Simulation summary

| Crystal | Space group | System | Method | Remark | Result | observed |
|---|---|---|---|---|---|---|
| Li2CdSiTe4 | No. 82 | +4.5% shear strain between [100] and [001] | PW91 | doubtful | mean electron mass 0.60 electron masses | - |
| Ga2S2Te | No. 109 | -2.4% biaxial strain in the (001) plane | PBE | - | calculated band gap 1.90 eV | - |
| Fe2Pt | No. 164 | - | PBEsol | - | volume 13.0 Å³ per atom | - |
| Zn2SSe | P3m1 | +3% uniaxial strain along [11-20] | PET-OMat-S (machine-learned potential) | - | energy relative to the unstrained cell 4.803 meV/atom; uniaxial stress, positive in tension 2.295 GPa | - |
| CaZnBiF | No. 129 | - | PBEsol | - | volume 20.4 Å³ per atom | - |
| ordered Mg0.2Zn0.8O | No. 160 | at 10 GPa | r²SCAN | - | mean electron mass 0.24 electron masses | - |
| RuRhCo2 | No. 8 | -1% biaxial strain in the (010) plane | PBE | - | density of states within about 0.2 eV of the Fermi level 1.284 states/eV per atom; mean Fermi velocity 2.733 10⁵ m/s; spin polarisation near the Fermi level 0.80 %; largest spin moment on one atom 1.397 μB; energy relative to the unstrained cell 3.313 meV/atom; mean in-plane stress, positive in tension -4.169 GPa | - |
| FeCo3 | No. 221 | - | PBE | - | net moment 1.86 μB per atom | - |
| ZrTiIr4 | F-43m | at 15 GPa | PBEsol | - | volume 15.3 Å³ per atom | - |
| Zn3SeTe2 | P3m1 | - | SevenNet-0 (machine-learned potential) | - | shear modulus (Hill average) 16.71 GPa; Young's modulus (Hill average) 44.68 GPa; elastic constant C11 68.29 GPa; elastic constant C12 37.27 GPa; elastic constant C13 30.10 GPa; elastic constant C33 80.33 GPa | - |
| cubic CdSe | No. 216 | - | optB88-vdW | - | bulk modulus 50 GPa | CdSe (P63mc): bulk modulus 55 GPa |
| MoVSe4 | No. 65 | - | PBE | - | energy of formation -0.38 eV per atom | - |
| marcasite-type OsP2 | - | -1% uniaxial strain along [100] | PBEsol | doubtful | mean electronic relative permittivity 17.99; long-wavelength refractive index (mean over directions) 4.241 | - |
| InGaAl2P4 | P-42m | -3.6% uniaxial strain along [001], other dimensions held | WC | - | calculated band gap 1.51 eV | - |
| cubic HfO2 | - | at 4 GPa | rSCAN | - | calculated band gap 4.40 eV | HfO2 (monoclinic, P21/c) at ambient pressure: band gap 5.7 eV |
| VW2MoS8 | No. 187 | on the lattice of NbW2MoS8 | rVV10 | - | net moment 0.07 μB per atom | - |
| ordered ZnSe0.5Te0.5 | No. 38 | - | LDA | - | density of states within about 0.2 eV of the Fermi level 0.267 states/eV per atom; mean Fermi velocity 4.876 10⁵ m/s | - |
| Rb2SnBr3I3 | No. 42 | - | PET-MAD-S 1.6 (machine-learned potential) | - | energy of formation -1.34 eV per atom | - |
| Ga4AlAs5 | R3m | - | PBE+D3(BJ) | - | hole mass (harmonic mean over directions) 0.090 m_e | - |
| SrNbO3 | No. 140 | - | PBE | - | density of states within about 0.2 eV of the Fermi level 0.262 states/eV per atom | - |
| NbV4Si3 | I4/mcm | +1.2% biaxial strain in the (001) plane | r²SCAN | - | calculated band gap 0.00 eV | - |
| SrCaTi2O6 | I-42m | - | CHGNet 0.3.0 (machine-learned potential) | - | volume 11.9 Å³ per atom | - |
| Fe2CoPd | P4/mmm | -1.2% biaxial strain in the (001) plane | EAM (force field) | - | volume 12.4 Å³ per atom | - |
| ordered Ba0.5Sr0.5SnS3 | No. 44 | - | BLYP | - | volume 28.0 Å³ per atom | - |